Calculated properties

AlNiRuTi (F$\bar{4}$3m, cubic), neutral nickel vacancy defect (Vac$_{\mathrm{Ni}}$), 32-atom cell, from the pure elements
functional: mBEEF
remark: doubtful: it includes the strain energy of another functional's geometry
energy of formation: 1.6 eV

In$_{3}$Ni$_{3}$Mg$_{2}$ (P6$_{3}$/mcm, hexagonal), neutral interstitial magnesium (Mg$_{\mathrm{i}}$), 32-atom cell, from the pure elements
functional: HSE06 hybrid DFT
remark: doubtful: it includes the strain energy of another functional's geometry
energy of formation: 0.4 eV